Calculated properties

1. Pb2CdI6 (P-31m, trigonal), 2D sheet, 1 layer: HSE06+D3 computed minimum vertical band gap 3.550 eV
2. GaAsO4 (C2221, orthorhombic): hybrid DFT (HSE06) computed bandgap 5.5 eV
3. BeMg2Te2Se (Cm, monoclinic): hybrid DFT (HSE06) unit-cell edge length a 22.48 Å, b-axis length 4.236 Å, c 7.310 Å, density ρ 3.952 g/cm^3, mean NN distance 2.526 Å, β angle of the conventional unit cell 108.9 °
4. BaMg, (101) surface slab, about 12 Å thick: HSEsol+SOC work function Φ 2.5 eV